hybrid DFT (HSE06) run on wurtzite ZnO (P63mc, No. 186), nearest-neighbor Cu_Zn–N_O pair, charge +2, spin 1, about Cs symmetry, nucleus: Zn with 3 O at 1.95 Å and 1 N at 2.13 Å, 2.13 Å from the atom with the most spin (remark: the isotropic part lacks core polarization) finished: isotropic part of the zinc-67 hyperfine coupling = 3.99 MHz, axial component (A∥ − A_iso)/2 of the ⁶⁷Zn hyperfine tensor = 1.13 MHz